Computed values

r²SCAN gives Ba2Sn3O8 (C2/m) (-1.5% biaxial strain in the (001) plane) (remark: without LO-TO splitting) a top optical phonon of 622 cm-1.

PET-OMat-S (machine-learned potential) predicts that CdO$_{3}$Sn (R3c) (remark: without LO-TO splitting) has a top optical phonon of 646 cm-1.

rMS-RPBEl gives CoLaSi (P4/nmm) a net moment of 0.12 μB/atom.

HSE gives BaMgAl3 (I-4m2) (-1% uniaxial strain along [100]) a lowest optical phonon at the zone centre (negative if imaginary) of 111.8 cm⁻¹.